| crystal | space group | case | functional | remark | result |
|---|---|---|---|---|---|
| RbKO2 | C2/c | +0.75% uniaxial strain along [001] | PBEsol | - | strain energy 0.112 meV per atom; longitudinal stress in uniaxial tension (+) or compression (−) 0.239 GPa |
| Cu2 In1 S1 Sc1 Se3 | P1 | - | HSE06 | - | calculated minimum vertical band gap 2.010 eV |
| zincite (ZnO) | - | -0.5% axial strain in the [11̄00] direction | PBEsol | - | strain energy 0.105 meV per atom; longitudinal stress in uniaxial tension (+) or compression (−) -0.568 GPa |
| Ca2Cu3Si | R-3m | - | HISS | - | lowest zone-center optical phonon frequency (negative if imaginary) 94.85 cm⁻¹ |
| Ge1 Li1 Os1 V1 | F4̄3m | - | PET-MAD-S 1.6 (machine-learned potential) | - | G_Hill 71.34 GPa; Young's modulus E in the Hill approximation 188.6 GPa; C11 231.1 GPa; C12 148.8 GPa; C44 103.1 GPa; Voigt-Reuss-Hill Poisson ratio ν_VRH 0.322 |
| Y2 Zn1 Zr1 | P4mm | - | PBEsol | without LO-TO splitting | maximum zone-center phonon frequency (no LO-TO splitting) 167 cm⁻¹ |
| BaCaAs2 | P-6m2 | +2% uniaxial strain along [1-100] | PBEsol | - | lowest zone-center optical phonon frequency (negative if imaginary) 89.96 cm⁻¹ |
| Pd1 Pt5 | Cmmm | applied [001]–[100] shear of +4.5% | HSE06 | - | lowest zone-center optical phonon frequency (negative if imaginary) 100.7 cm⁻¹ |
| Ga2 W1 | R3̄m | - | BEEF-vdW | - | calculated E_gap 0.00 eV |
| Au1 Pt4 | R3̄m | - | r2SCAN+D3(BJ)-ATM | - | density of states within about 0.2 eV of the Fermi energy 1.370 states/eV per atom |
| C1 Mg1 N2 | R3̄m | - | r²SCAN | without LO-TO splitting | maximum zone-center phonon frequency (no LO-TO splitting) 2176 cm⁻¹ |
| Ag2 Rh1 | I4/mmm | - | HSEsol | - | magnetic moment per atom 0.36 μB/atom |
| Ir1 La1 Pd1 Ti2 | I4mm | - | HSE06 | - | lowest zone-center optical phonon frequency (negative if imaginary) 97.02 cm⁻¹ |
| Nb1 Ti5 | P6̄2m | - | r²SCAN | - | density of states within about 0.2 eV of the Fermi energy 1.363 states/eV per atom |
| Ag2 O4 Si1 Zn1 | Pc | - | revPBE0 | - | calculated minimum vertical band gap 3.094 eV |
| Mo2Ru | Cmme | - | GAM | - | calculated E_gap 0.00 eV |